PBE predicts that Ce substituting for Al (site 2 of 3) in Al2O3 (space group R-3) (1 in 16) has a M<sub>tot</sub> per cell of 0.998 Bohr magnetons and a largest local magnetic moment (spin contribution) of 0.966 Bohr magnetons.

LDA predicts that ordered AlAs<sub>0.75</sub>P<sub>0.25</sub> (space group #215) has an effective mass of electrons of 0.30 mₑ.

PBE+D3(BJ) gives a neutral Sb-on-Te antisite (site 1 of 5) in Sb4SeTe5 (space group P1) (30-atom cell) a mean radial displacement of the defect's first coordination shell (positive outward) of -0.132 angstrom and a maximum displacement of a host atom from its unrelaxed position of 0.150 angstrom.

WC predicts that V<sub>Y</sub><sup>×</sup> in Cs<sub>2</sub>AgYF<sub>6</sub> (space group #225) (supercell size: 40 atoms, reference: pure elements) (remark: doubtful: it includes the strain energy of another functional's geometry) has a defect formation energy of 11.85 eV.

PBE predicts that an Y<sub>5</sub>Ru<sub>2</sub>(001) slab (space group #15) (thickness t = 7.1 Å) has a N(E) within ~0.2 eV of E<sub>F</sub> of 0.827 states/eV per atom.

LDA gives S<sub>As</sub> (4-fold site) in Zn<sub>4</sub>ZrSb<sub>2</sub>As<sub>2</sub> (space group #123) (25% S substitution) a N(E) within ~0.4 eV of E<sub>F</sub> of 0.333 states/eV per atom.

PBE predicts that GeSiO4 (space group C2) has a minimum distance between any two atoms of 1.631 angstrom.

PBE gives PdCoO<sub>2</sub> delafossite an average volume per atom of 10.5 Å3/atom.

HSE06@PBE gives rutile germanium(IV) oxide a calculated maximum gap around the Fermi energy of 3.413 eV and a calculated E<sub>LUMO</sub> − E<sub>HOMO</sub> of 3.413 eV. As measured, it has an optical gap of 5.35 eV (rutile, direct-allowed transition).

LDA predicts that the (110) facet of columbium carbide (NbC) (space group #216) (thickness t = 10.2 Å) (remark: doubtful: it includes the strain energy of another functional's geometry) has a surface energy per unit area of 2.33 J/m². In experiments on NbC (Fm-3m), the mean surface energy is 2.35 J/m².

PBE predicts that a B27 titanium monosilicide(001) slab (thickness t = 10.0 Å) has an electron work function of 4.08 eV.

TPSS gives a CuPt-ordered GaP<sub>0.5</sub>As<sub>0.5</sub>(11-20) slab (thickness t = 11.8 Å) an ionization potential of 5.09 eV.